Computed values

PET-OMAD-S (machine-learned potential) predicts that Pb$_4$SeS$_3$ [Pm$\bar{3}$m, No. 221] has a bulk modulus K of 53 GPa.

DFT (PBEsol) predicts that In$_3$PSb$_2$ [P3m1, No. 156] has a bulk modulus K of 48 GPa.

PET-OMat-S (machine-learned potential) gives AgCu$_3$Ga$_2$ [P3m1, No. 156] a bulk modulus K of 98 GPa.

PET-OMAD-S (machine-learned potential) gives MgAg$_2$Cu [I4/mmm, No. 139] a bulk modulus K of 93 GPa.

PET-MAD-S 1.6 (machine-learned potential) gives NaLuTe2 [R-3m] a bulk modulus K of 33 GPa.

PET-OMat-S (machine-learned potential) predicts that In$_4$N$_2$PSb [P3m1, No. 156] has a bulk modulus K of 62 GPa.

MACE-MPA-0 (machine-learned potential) predicts that Ba$_2$SnGeO$_6$ [P2$_1$, No. 4] has a bulk modulus K of 54 GPa.

MACE-MPA-0 (machine-learned potential) predicts that BaPtAlSn2 [Imm2] has a bulk modulus K of 55 GPa.